gas-phase reaction CrO2Br2 → CrO2Br + Br | PBE0-D3(BJ) | Cr-Br distance to the leaving ligand in the reactant 2.249 Å | total Wiberg-Mayer bond order to the leaving ligand 0.90 | relaxed force constant of the bond that breaks 237 N/m | Bader charge on the leaving ligand in the reactant -0.35 e | electronic dissociation energy to unrelaxed fragments 266 kJ/mol